Simulation summary

tetragonal BaCaBiF [No. 129] was studied in PBEsol, where its E_form equals -2.0 eV per atom. tetragonal TaNb₂Si₂ [No. 127] was studied in PBEsol+DMFT, where its maximum dynamically screened moment of a d shell in the paramagnetic state equals 0.072 Bohr magnetons, its max. instantaneous d moment equals 1.705 Bohr magnetons and its effective mass enhancement equals 1.047.